Calculated properties

According to HSE06 hybrid DFT, Sr$_{2}$Pt$_{4}$CuAl$_{3}$ (#115) has a density of states N(E) averaged over approximately E$_{F}$ ± 0.4 eV of 0.376 states/eV per atom.